Computed values

formula; symmetry; system; functional; remark; result
yttrium tantalum niobium oxide Y₂TaNbO₈; Immm; -; AM05; doubtful: the cell and its end members may not have kept one structure; E_mix (ref. YTaO₄ and YNbO₄, both Cmmm) -0.267 meV/atom
ordered Cd₀.₅Hg₀.₅Te; P4̄m2; Hgᵢ (q = 0) center, 32-atom cell, from the pure elements; DFT (PBEsol); doubtful; E_f 1.15 eV